Simulation summary

LiNpO2(PO4) (space group P-1) | r2SCAN+U | computed lowest direct bandgap: 2.16 eV | computed band gap including spin-orbit coupling: 1.88 eV
C18H30N12NiO8S6 (space group P-1) | DFT-HSE06 | computed lowest direct bandgap: 3.46 eV | computed band gap including spin-orbit coupling: 3.43 eV
InO (space group I4/mmm) | DFT-HSE06 | computed lowest direct bandgap: 1.64 eV | computed band gap including spin-orbit coupling: 1.65 eV
monoclinic K4(H6TeO6)(P4O12)·2H2O (space group C2/c) | DFT-HSE06 | computed lowest direct bandgap: 6.00 eV | computed band gap including spin-orbit coupling: 5.95 eV | computed lowest direct bandgap including spin-orbit interaction: 6.01 eV